Calculated properties

Formula; Space group; Theory; ρ [g/cm³]; Energy relative to the most stable decomposition products [meV/atom]; E_coh [eV atom⁻¹]; expt.
hexagonal diamond silicon; P6_3/mmc, hexagonal; DFT-r2SCAN; 2.31; 13; 4.65; "Si (Fd-3m): density 2.3 g/cm³ (298 K, rounded value); Si (diamond, Fd-3m): cohesive energy 4.66 eV per atom (0 K)"